DFT results

1. Cd4Se5Zn (space group R3m, No. 160): Boltzmann transport with scattering in proportion to the density of states (r²SCAN's bands fitted to HSE06's, with spin-orbit coupling) Seebeck coefficient at 600 K and a hole concentration of 10²¹ cm⁻³ with a scattering rate proportional to the density of states 37 μV K⁻¹